Compound & Symmetry & System & Method & Remark & Result \\
\hline
tetragonal SrTiNiAs2 & I-4m2, No. 119 & - & r2SCAN meta-GGA & doubtful: the average over energy may be far from the value at the Fermi level itself, and can even change the other way & density of states within about 0.2 eV of the Fermi energy 0.181 states/eV per atom \\
MoPt & P-6m2 & on the lattice of MoRu & r²SCAN+SOC & - & density of states within about 0.2 eV of the Fermi energy 0.693 states/eV per atom; ⟨vF⟩ 6.036 10⁵ m/s \\
monoclinic MoB3 & C2/m, No. 12 & - & HSE03+SOC & - & density of states within about 0.2 eV of the Fermi energy 0.263 states/eV per atom \\
orthorhombic TiW & Cmm2, No. 35 & - & GGA-PBEsol & - & density of states within about 0.2 eV of the Fermi energy 1.333 states/eV per atom; direction-averaged Drude plasma frequency 4.956 eV; orientation-averaged ρλ product 7.879 10⁻¹⁶ Ω m² \\